Computed values

Q: What does HSE06 give for a vanadium-on-Hf substitution in monoclinic HfO2 in P21/c (net spin 2 μB at charge -1 and 3 μB at charge -2) (remark: such values missed their lab check)?
A: The structural relaxation energy of the q = -1 state from the atomic positions of the q = -2 state is 1.08 eV, the HR factor, q = -1, starting at the q = -2 geometry is 23, the accepting-mode phonon energy ħΩ for charge state -1, along the -1/-2 configuration coordinate is 40 meV, the structural relaxation energy of the q = -2 state from the atomic positions of the q = -1 state is 1.13 eV, the HR factor, q = -2, starting at the q = -1 geometry is 26 and the accepting-mode phonon energy ħΩ for charge state -2, along the -1/-2 configuration coordinate is 37 meV.